Simulation summary

[r2SCAN+rVV10] hydroxylated α-cristobalite SiO2(101) (single silanols, 4.9 OH/nm²), Hf atom (in Br2HHfS; bonded to S and 2 Br, and to 2 O of the surface) of the adsorbed product of the step O-HfBr3* + H2S → O-HfBr2(SH)* + HBr (earlier: HfBr4 binds at O-H and loses Br as HBr), at a coverage of 0.61/nm² (remark: the product may have lower forms): hafnium–sulfur bond length = 2.47 Å, length of the shortest hafnium–bromine bond = 2.48 Å, largest bonded Hf–Br distance = 2.52 Å, length of the shortest bond from hafnium to surface oxygen = 1.92 Å, d_max(Hf–O_surf) = 2.35 Å, height relative to the topmost heavy atom of the surface before adsorption = 1.3 Å